{"compound": "interstitial K solute atom in organically modified silicate glass (SiCOH) with two methyl groups to every three Si", "system": "Fermi level at the middle of the band gap", "method": "DD-PBE0 on r²SCAN geometries", "remark": "not checked against measurements; the glass is a bond-switching model", "most stable charge state [e]": 1}
{"compound": "extra copper atom in a low-density model of amorphous SiO2", "system": "Fermi level at the middle of the band gap", "method": "HSE06 on r²SCAN geometries", "remark": "not checked against measurements; the glass is a bond-switching model", "most stable charge state [e]": 1}
{"compound": "hexagonal aluminum nitride", "space_group": "P6_3mc", "system": "Ga replacing Al at a screw-type threading dislocation with a c-type Burgers vector, b = [0001], u = [0001], lowest-energy core of those found, linear defect density 1/(10.0 Å)", "method": "HSE06 on r²SCAN geometries", "remark": "not checked against measurements", "most stable charge state (at the core, Fermi level at mid-gap) [e]": 0.00, "most stable charge state (in the bulk, Fermi level at mid-gap) [e]": 0.00, "transition level above the bulk valence band (0/-2, at the core) [eV]": 3.70}
{"compound": "excess Cu atom in non-crystalline La2Si2O7", "system": "Fermi level at the middle of the band gap", "method": "HSE06 on r²SCAN geometries", "remark": "not checked against measurements; a learned potential made the glass", "most stable charge state [e]": 1}
{"compound": "excess K atom in non-crystalline Zr2Al2O7", "system": "Fermi level at the middle of the band gap", "method": "r²SCAN", "remark": "not checked against measurements; a learned potential made the glass", "most stable charge state [e]": 1}
{"compound": "excess Cd atom in non-crystalline InGaZnO4", "system": "Fermi level at the middle of the band gap", "method": "PBEsol on r²SCAN geometries", "remark": "not checked against measurements; a learned potential made the glass", "most stable charge state [e]": 2}
{"compound": "excess Bi atom in non-crystalline Si3N4", "system": "Fermi level at the middle of the band gap", "method": "r²SCAN", "remark": "not checked against measurements; a learned potential made the glass; the guest binds to a flaw of the glass in some cells", "most stable charge state [e]": 1}
{"compound": "an extra Ga atom in hydrogenated amorphous silicon carbide (SiC:H) with 42% H", "system": "Fermi level at mid-gap", "method": "r²SCAN", "remark": "not checked against measurements; the glass is a bond-switching model; no lower charge was tried", "most stable charge state [e]": 0.00}
{"compound": "hexagonal gallium nitride", "space_group": "P6_3mc", "system": "Mg_i at a pure-edge threading dislocation with b = 1/3⟨11-20⟩, Burgers vector 1/3⟨11-20⟩, line along [0001], glide plane (1-100), core structure: 5/7 ring, one defect per 10.4 Å of line", "method": "HSE06 on r²SCAN geometries", "remark": "not checked against measurements", "most stable charge state (at the core, Fermi level 51% of the way up the gap) [e]": 0.00, "most stable charge state (in the bulk, Fermi level 51% of the way up the gap) [e]": 2, "transition level above the bulk valence band (0/-1, at the core) [eV]": 2.46, "transition level above the bulk valence band (-1/-2, at the core) [eV]": 2.59}
{"compound": "excess Al atom in non-crystalline La2O3", "system": "Fermi level at the middle of the band gap", "method": "HSE06 on r²SCAN geometries", "remark": "not checked against measurements; a learned potential made the glass", "most stable charge state [e]": 3}
{"compound": "excess Tl atom in non-crystalline Si3N4", "system": "Fermi level at the middle of the band gap", "method": "PBEsol on r²SCAN geometries", "remark": "not checked against measurements; a learned potential made the glass; the guest binds to a flaw of the glass in some cells", "most stable charge state [e]": 1}
{"compound": "excess Cu atom in non-crystalline TiO2", "system": "Fermi level at the middle of the band gap", "method": "DD-PBE0 on r²SCAN geometries", "remark": "not checked against measurements; a learned potential made the glass", "most stable charge state [e]": 2}
{"compound": "cubic silicon", "space_group": "Fd-3m", "system": "Lomer edge dislocation with an La interstitial, Burgers vector 1/2⟨110⟩, line along ⟨110⟩, glide plane (001), core structure: 5/7 ring, one defect per 15.4 Å of line", "method": "HSE06 on r²SCAN geometries", "remark": "not checked against measurements; the crystal between the cell's cores is strongly sheared", "most stable charge state (at the core, Fermi level at mid-gap) [e]": 1, "most stable charge state (in the bulk, Fermi level at mid-gap) [e]": 1, "transition level above the bulk valence band (+2/+1, at the core) [eV]": 0.27, "transition level above the bulk valence band (+1/0, at the core) [eV]": 0.71, "transition level above the bulk valence band (0/-1, at the core) [eV]": 0.81, "transition level above the bulk valence band (+3/+1, in the bulk) [eV]": 0.13}
{"compound": "an extra In atom in amorphous InGaZnO4", "system": "Fermi level at mid-gap", "method": "PBEsol on r²SCAN geometries", "remark": "not checked against measurements; a learned potential made the glass", "most stable charge state [e]": 3}
{"compound": "cubic germanium", "space_group": "Fd-3m", "system": "substitutional Ga on the Ge site at the 30° Shockley partial dislocation, Burgers vector 1/6⟨112⟩, line along ⟨110⟩, glide plane (111), core structure: glide set, with its core atoms paired along the line, one defect per 16.1 Å of line", "method": "HSE06 on r²SCAN geometries", "remark": "not checked against measurements; an electronic state is unsure", "most stable charge state (at the core, Fermi level at mid-gap) [e]": -1, "most stable charge state (in the bulk, Fermi level at mid-gap) [e]": -1}
{"compound": "excess Al atom in non-crystalline HfSiO4", "system": "Fermi level at the middle of the band gap", "method": "DD-PBE0 on r²SCAN geometries", "remark": "not checked against measurements; a learned potential made the glass", "most stable charge state [e]": 3}
{"compound": "interstitial Sn solute atom in organically modified silicate glass (SiCOH) with two methyl groups to every three Si", "system": "Fermi level at the middle of the band gap", "method": "r²SCAN+rVV10 on r²SCAN geometries", "remark": "not checked against measurements; the glass is a bond-switching model; a higher charge may be more stable; no lower charge was tried", "most stable charge state [e]": 0.00}
{"compound": "excess Na atom in non-crystalline Y2O3", "system": "Fermi level at the middle of the band gap", "method": "HSE06 on r²SCAN geometries", "remark": "not checked against measurements; a learned potential made the glass", "most stable charge state [e]": 1}
{"compound": "excess Cd atom in non-crystalline SiO2", "system": "Fermi level at the middle of the band gap", "method": "r²SCAN", "remark": "not checked against measurements; a learned potential made the glass; no lower charge was tried", "most stable charge state [e]": 0.00}
{"compound": "an extra Ru atom in amorphous SiOₓ with x = 1.5", "system": "Fermi level at mid-gap", "method": "PBEsol on r²SCAN geometries", "remark": "not checked against measurements; the glass is a bond-switching model", "most stable charge state [e]": 0.00}
{"compound": "an extra Li atom in organosilicate glass (SiCOH) with two methyl groups to three Si", "system": "Fermi level at mid-gap", "method": "HSE06 on r²SCAN geometries", "remark": "not checked against measurements; the glass is a bond-switching model", "most stable charge state [e]": 1}
{"compound": "excess Na atom in non-crystalline In2O3", "system": "Fermi level at the middle of the band gap", "method": "HSE06 on r²SCAN geometries", "remark": "not checked against measurements; a learned potential made the glass", "most stable charge state [e]": 1}
{"compound": "excess Cu atom in non-crystalline Si4O5N2", "system": "Fermi level at the middle of the band gap", "method": "DD-PBE0 on r²SCAN geometries", "remark": "not checked against measurements; a learned potential made the glass", "most stable charge state [e]": 1}
{"compound": "an extra La atom in amorphous Si3N4", "system": "Fermi level at mid-gap", "method": "r²SCAN", "remark": "not checked against measurements; a learned potential made the glass; the guest binds to a flaw of the glass in some cells", "most stable charge state [e]": 1}